DFT results

Calculations on ordered Ga$_{0.2}$In$_{0.8}$N in Imm2 with GGA-PBEsol yield a Debye temperature derived from elastic moduli of 403.9 K.

Calculations on Cu2 Ga6 La1 Y1 in Amm2 with GGA-PBEsol yield a Debye temperature derived from elastic moduli of 330.0 K.

Calculations on Au1 Cu1 Pd1 Sn1 in I$\bar{4}$m2 with GGA-PBEsol yield a Debye temperature derived from elastic moduli of 189.7 K.

With GGA-PBEsol, we obtain for MoNi2Ru in P4/mmm a Debye temperature derived from elastic moduli of 475.1 K.

Calculations on C1 O8 Si3 in C2 with GGA-PBEsol yield a Debye temperature derived from elastic moduli of 461.8 K.

Calculations on ordered Ba$_{0.5}$Ca$_{0.5}$N$_{6}$ in Pm with PET-OMat-S (machine-learned potential) yield a Debye temperature derived from elastic moduli of 279.6 K.

Calculations on FrScO2 in P63/mmc with GGA-PBEsol yield a Debye temperature derived from elastic moduli of 338.3 K.

With GGA-PBEsol, we obtain for KGaS2 in I4/mcm a Debye temperature derived from elastic moduli of 285.7 K.

Calculations on Bi3 Sc6 Se2 Te1 in C2/m with GGA-PBEsol yield a Debye temperature derived from elastic moduli of 277.0 K.

Calculations on Mo1 Ru1 V2 in P4/mmm with r²SCAN yield a Debye temperature derived from elastic moduli of 507.4 K.

With LDA, we obtain for Pb1 S1 Se1 Sn1 in Cm a Debye temperature derived from elastic moduli of 189.3 K.

Calculations on Zr3Pb in Cmcm with GGA-PBEsol yield a Debye temperature derived from elastic moduli of 233.9 K.

Calculations on Cu1 Mo1 Ni1 in P$\bar{6}$m2 with HSE yield a Debye temperature derived from elastic moduli of 467.9 K.

Calculations on Cd6 Mg1 O7 in Imm2 with MACE-MPA-0 (machine-learned potential) yield a Debye temperature derived from elastic moduli of 249.5 K.

Calculations on Al1 As2 Ga4 P3 in Imm2 with MACE-MPA-0 (machine-learned potential) yield a Debye temperature derived from elastic moduli of 373.6 K.

Calculations on tetragonal SnP with GGA-PBEsol yield a Debye temperature derived from elastic moduli of 313.7 K.

With GGA-PBEsol, we obtain for Co5 In3 in Im$\bar{3}$m a Debye temperature derived from elastic moduli of 349.1 K.

Calculations on C1 Ge3 Si2 in P3m1 with GFN1-xTB (tight binding) yield a Debye temperature derived from elastic moduli of 263.0 K.

Calculations on TaWNb2P4 in Fmm2 with GGA-PBEsol yield a Debye temperature derived from elastic moduli of 515.2 K.

With LDA, we obtain for K1 Na1 S1 in P6$_{3}$/mmc (remark: doubtful: it relaxed to a cell whose proportions differ from the given one's by over 8%) a Debye temperature derived from elastic moduli of 322.7 K.

Calculations on Ca2 Na1 O5 Ta1 in Immm with CAM-B3LYP yield a Debye temperature derived from elastic moduli of 439.8 K.

Calculations on C1 Si1 Ti2 in R3m with GGA-PBEsol yield a Debye temperature derived from elastic moduli of 758.3 K.

With SevenNet-0 (machine-learned potential), we obtain for Ag2 C1 S3 in P2$_{1}$/m a Debye temperature derived from elastic moduli of 150.7 K.

Calculations on Co2 Cu1 Ta2 V1 in C2/m with HSE yield a Debye temperature derived from elastic moduli of 402.8 K.

With GGA-PBEsol, we obtain for Cs1 P1 Zn1 in P$\bar{6}$m2 a Debye temperature derived from elastic moduli of 254.8 K.

With GGA-PBEsol, we obtain for As4 Mg1 in P2$_{1}$/c a Debye temperature derived from elastic moduli of 278.1 K.

With PET-OMat-S (machine-learned potential), we obtain for La3TlZn2 in P-3m1 a Debye temperature derived from elastic moduli of 166.7 K.

With GGA-PBEsol, we obtain for ordered Si$_{2.5}$Ge$_{1.5}$C in R3m a Debye temperature derived from elastic moduli of 467.6 K.

With GGA-PBEsol, we obtain for Cs4Ag2PAs in Amm2 a Debye temperature derived from elastic moduli of 121.8 K.

With HSE, we obtain for Cr5 Ti1 in C2/m a Debye temperature derived from elastic moduli of 506.0 K.

Calculations on Nb5 W1 in C2/m with GGA-PBEsol yield a Debye temperature derived from elastic moduli of 240.1 K.

With GGA-PBEsol, we obtain for Lu4 S4 Se1 Te1 in C2/m a Debye temperature derived from elastic moduli of 237.2 K.